Computed values

r2SCAN run on ordered In0.5Al0.5As0.5Sb0.5 in Pm, at the lattice parameters of InGaAsSb finished: calculated E_gap = 0.4 eV
r2SCAN run on MnS2, sheet (remark: not the ground state) finished: maximum local spin moment = 3.015 Bohr magnetons
PBE run on Cr2WMoN4 in P3m1, +2.4% biaxial strain in the (0001) plane finished: unit-cell parameter a = 2.847 Å, c-axis length = 21.63 Å, density = 9.619 g cm⁻³, mean NN distance = 2.107 Å, smallest first-neighbour distance of nitrogen = 2.059 Å, maximum first-shell bond length around nitrogen = 2.218 Å
HSE06@PBE run on brownmillerite-type Sr2In2O5, uniaxial [100] strain of +1.6%, laterally clamped finished: calculated E_gap = 2.2 eV